DFT results

Within HSE06, a Si atom (bonded to 3 O at 1.61 to 1.64 Å and 1 N at 1.71 Å; bonded to the added N; 3.2 Å into the amorphous SiO2 from the interface) at a Si dangling bond (backed by three O) with added NH2 (charge 0; 2.7 Å into the amorphous SiO2 from the interface) in a stack of SiO2 on Si(001) (remark: one small model of the interface) is found to have an intrinsic-atomic-orbital (IAO) charge of Si (ground state) of 1.76 e.

A Si atom (bonded to 1 F at 1.58 Å and 3 O at 1.58 to 1.62 Å; bonded to the added F; 4.4 Å into the amorphous SiO2 from the interface) at an O vacancy with added F (charge 0; spin moment 1 μB; 3.8 Å into the amorphous SiO2 from the interface) in a stack of SiO2 on the (001) surface of Si0.75Ge0.25 constrained in plane to the silicon lattice was studied in HSE06 (remark: one small model of the interface; the alloy is an ordered stand-in), where its intrinsic-atomic-orbital (IAO) charge of Si (ground state) equals 1.90 e.

Within HSE06, an added Si atom (bonded to 4 Si at 2.17 to 2.24 Å; 6.4 Å into the 4H-SiC from the interface at the Si face (0001) of 4H-SiC) at Si on C's site (charge +1; spin moment 1 μB; 6.4 Å into the 4H-SiC from the interface at the Si face (0001) of 4H-SiC) in a stack of 4H-SiC with SiO2 films on its polar faces (remark: one small model of the interface; not converged with the cell's size) is found to have an intrinsic-atomic-orbital (IAO) charge of Si (ground state) of -0.12 e.